DFT results

DFT (r2SCAN) run on hexagonal TaSi₂ [P6₂22], chlorine trapped by the tantalum vacancy, Cl with 5 Si and 1 Ta neighbors finished: shortest chlorine-silicon distance = 2.23 Å, shortest chlorine-tantalum distance = 2.59 Å, Cl–vacancy distance (vacancy on the nearest ideal Ta site) = 0.97 Å